When orthorhombic Ca1 Ga1 Pt2 Sr1 [#44] is calculated with SevenNet-0 (machine-learned potential), the compression modulus is 74 GPa.